First-principles data

crystal	functional	remark	result
film of bcc W(110) on trigonal Sb2Te(0001)	r2SCAN+rVV10	-	work of separation 2.12 J/m²; shortest distance across 2.65 Å; contact potential 0.706 eV
film of cubic HfN(100) on sillenite Bi12SiO20(100)	r2SCAN+rVV10	this method failed a lab check: work of separation	work of separation 2.52 J/m²